| crystal | space group | case | method | remark | result |
|---|---|---|---|---|---|
| Ca10InHg5 | No. 8 | middle pair | DFT (PBEsol) | - | density of states within about 0.4 eV of the Fermi level 0.915 states/eV per atom; interaction energy of the pair (negative for attraction) -0.011 eV |
| PtCuAl6 | No. 47 | neutral missing Cu atom, 32 atoms/cell | MVS | - | density of states within about 0.4 eV of the Fermi level 0.347 states/eV per atom |
| V3Ni5 | No. 55 | - | r2SCAN meta-GGA | - | density of states within about 0.4 eV of the Fermi level 0.984 states/eV per atom |
| Nb2C | Pbcn | - | mBEEF | - | density of states within about 0.4 eV of the Fermi level 0.502 states/eV per atom |
| Ce2InGe2 | P4/mbm | neutral In vacancy, 30-atom cell | DFT (PBEsol) | - | density of states within about 0.4 eV of the Fermi level 3.436 states/eV per atom; spin polarisation near the Fermi level 51.37 %; net spin moment of the cell 8.274 μB; largest spin moment on one atom 0.609 μB |
| MnFe14Ga | No. 65 | - | r2SCAN meta-GGA | - | density of states within about 0.4 eV of the Fermi level 0.719 states/eV per atom; spin polarisation near the Fermi level -51.89 %; largest spin moment on one atom 3.228 μB |
| MgY3O | No. 166 | Cd at the Mg position, 1 of 7 replaced | DFT-LDA | - | density of states within about 0.4 eV of the Fermi level 0.718 states/eV per atom |
| Hf5C4N | C2/m | Zr substituting for Hf (site 1 of 3), 1 in 15 | HSE06 hybrid DFT | - | density of states within about 0.4 eV of the Fermi level 0.118 states/eV per atom |
| IrPd3Al4 | No. 146 | neutral missing Ir atom, 32 atoms/cell | BEEF-vdW | - | density of states within about 0.4 eV of the Fermi level 0.370 states/eV per atom |
| VHf2S6 | No. 162 | - | r²SCAN+rVV10 | doubtful | density of states within about 0.4 eV of the Fermi level 0.343 states/eV per atom |
| Zr5NbC5 | C2/m | - | r2SCAN meta-GGA | - | density of states within about 0.4 eV of the Fermi level 0.315 states/eV per atom |
| ZrPd14Au | No. 123 | neutral C interstitial, 32 atoms/cell | HSE06 hybrid DFT | - | density of states within about 0.4 eV of the Fermi level 0.559 states/eV per atom |